- SrGe2Br5Cl [Cm]: rVV10 (remark: doubtful: the cell and its end members may not have kept one structure) energy of mixing from SrGe2Br6 and SrGe2Cl6 in the C2/m structure 5.519 meV/atom